| crystal | space group | case | functional | average electron effective mass [m₀] |
|---|---|---|---|---|
| HgTeCl | P-1 | free-standing 2D crystal, 1 layer | mBEEF | 0.33 |